Calculated properties

Crystal; System; Theory; Remark; Calculated bandgap energy [eV]
5-layer stack of WS2 in AbA CaC BcB CaC AbA stacking; sites labeled bottom to top, uppercase for anions and lowercase for cations; HSE06 on r²SCAN+rVV10 geometries; not checked against measurements; 1.68
Ruddlesden-Popper Sr₃Ti₂O₇ supercell (2 f.u.) in which Ba replaces 2 of the Sr atoms; lowest-energy configuration found, relaxed to zero stress, space group I4/mmm; DD-PBE0 on r²SCAN+rVV10 geometries; not checked against measurements; 3.48